r²SCAN+rVV10 run on a shorted capacitor of polar (Pca21) Hf0.5Zr0.5O2 (001) between Cu(110) electrodes, 8 cation planes thick, ordered alloy, fcc Cu strained to fit the film, abrupt single-domain model, polarization counted from cubic fluorite, at the interface that the polarization points away from (remark: not checked against measurements) finished: Zr(film)–Cu(electrode) contacts per unit interface area = 7.6 per nm², shortest Zr(film)–Cu(electrode) distance = 2.90 Å, average contact length d_avg from zirconium in the film to copper in the electrode = 3.23 Å